- bare W(110) surface, reaction MoF6 → MoF5* + F* at a full inhibitor layer of butanal (bound by butanal → C4H7O* + ½ H2; 4.0 per nm²), less one molecule per cell,, 1.48 nm² cell: optB88-vdW//r2SCAN+rVV10 (remark: not checked against measurements) ETS relative to the separated reactants -2.89 eV, ETS − EIS, with the adsorbed state as initial state (IS) 0.01 eV, change in transition-state energy due to the inhibitor (inhibited − uninhibited, most favorable site on each) -0.18 eV, ΔE, separated reactants → adsorbed products -3.00 eV